Compound, Symmetry, Theory, Remark, Magnetization M [Bohr magnetons per atom]
Sm2PtGe2, C2/m, r2SCAN meta-GGA, 4f moments left out; the magnetic order is undecided, 0.04